Calculated properties

Crystal & Symmetry & Case & Method & Remark & Result \\
\hline
wurtzite aluminum nitride & - & gallium–magnesium defect pair ($\mathrm{Ga_{Al}}$–$\mathrm{Mg_{Al}}$), charge 0, spin 1/2, about Cs symmetry, nucleus: Al with 4 N at 1.88 to 1.89 Å, 2.89 Å from the atom with the most spin & HSE06 & the isotropic part lacks core polarization & aluminum-27 A-tensor principal value closest to zero 3.82 MHz; aluminum-27 A-tensor principal value ranked second by magnitude 3.90 MHz; largest-magnitude principal value of the ²⁷Al hyperfine tensor 5.12 MHz \\
clean Pd(111) surface & - & C atom (bonded to 3 C and Ru) of intact adsorbed Ru(EtCp)2, coverage 0.95 per nm² & PBEsol ΔSCF on r2SCAN+rVV10 geometries & not checked against measurements; partly dissociated, with a bond stretched by over 18% & core-level C 1s binding-energy shift (relative to C bonded to 3 C and Ru in gaseous Ru(EtCp)2, after adding the adsorbate-free surface's work function) -0.01 eV \\
triniobium aluminide & No. 223 & free-standing (111) slab, 0.64 nm thick,, 9 atomic layers, both faces Al-terminated & PBEsol on rescaled r2SCAN geometries & not checked against measurements & energy per atom relative to the bulk crystal at 0 K (excess atoms referenced to Al metal) 0.713 eV atom⁻¹; 0 K surface excess energy per nominal area with a metallic Al reservoir for off-stoichiometric atoms 2.10 J m⁻² \\
monoclinic HfO2 & P21/c & Si on Hf's site next to W on Hf's site, charge -2, spin 1, about C1 symmetry, nucleus: O with 1 Si at 1.67 Å and 2 Hf at 2.11 to 2.19 Å, 4.43 Å from the atom with the most spin & DD-PBE0 on HSE06 geometries & may be spin-contaminated & isotropic hyperfine interaction with the oxygen-17 nucleus 31.6 MHz; ¹⁷O dipolar hyperfine coupling T (A∥ = a$_{iso}$ + 2T) 4.41 MHz; ¹⁷O quadrupolar coupling constant C$_Q$ -3.28 MHz; N↑ − N↓ in the atom's Voronoi cell -0.053 electrons \\